Simulation summary

a-Ga0.52Mg0.25Zn0.15Ge0.08O1.34 by r2SCAN+rVV10 (remark: a learned potential made the glass) => density 4.759 g/cm³, Young's modulus 112 GPa, mean coordination of the cations 4.59, mean bond length 1.936 Å, formation energy -2.13 eV/atom